Calculated properties

Calculations on a (001)-oriented Pd₃AgZn surface (C2/m, monoclinic) (21.1 Å thin film) with r²SCAN yield a mean nearest-neighbor separation of 2.618 Å, a distance between the top and bottom atomic planes of the slab of 20.25 Å and a min. internuclear distance of 2.546 Å.
With r²SCAN, we obtain for a (11-20)-oriented Hf₂ZnN surface (R-3m, rhombohedral) (4.8 Å thin film) a mean nearest-neighbor separation of 2.292 Å, a distance between the top and bottom atomic planes of the slab of 3.396 Å and a min. internuclear distance of 2.068 Å.
With r²SCAN, we obtain for a (001)-oriented Ti₂Sn surface (I4/mmm, tetragonal) (13.5 Å thin film) a mean nearest-neighbor separation of 2.855 Å, a distance between the top and bottom atomic planes of the slab of 11.83 Å and a min. internuclear distance of 2.835 Å.
With HSE06, we obtain for the (100) surface of LiCdPSe4 (I-4) (9.3 Å film) a mean nearest-neighbor separation of 2.297 Å, a distance between the top and bottom atomic planes of the slab of 9.075 Å and a min. internuclear distance of 2.134 Å.
With HSE06, we obtain for a (010)-oriented MgVO₃ surface (Cmcm, orthorhombic) (20.3 Å thin film) a mean nearest-neighbor separation of 1.812 Å, a distance between the top and bottom atomic planes of the slab of 19.75 Å and a min. internuclear distance of 1.576 Å.
With r²SCAN, we obtain for a (10-10)-oriented La₆InSn₂ surface (P-62m, hexagonal) (7.5 Å thin film) a mean nearest-neighbor separation of 3.212 Å, a distance between the top and bottom atomic planes of the slab of 6.095 Å and a min. internuclear distance of 3.141 Å.
Calculations on a (010)-oriented Cs₂CaClI₃ surface (Immm, orthorhombic) (15.1 Å thin film) with HSE06 yield a mean nearest-neighbor separation of 3.224 Å, a distance between the top and bottom atomic planes of the slab of 12.79 Å and a min. internuclear distance of 2.706 Å.
Calculations on the (110) surface of Pt (I4/mmm) (21.3 Å film) with r²SCAN yield a mean nearest-neighbor separation of 2.714 Å, a distance between the top and bottom atomic planes of the slab of 19.07 Å and a min. internuclear distance of 2.714 Å.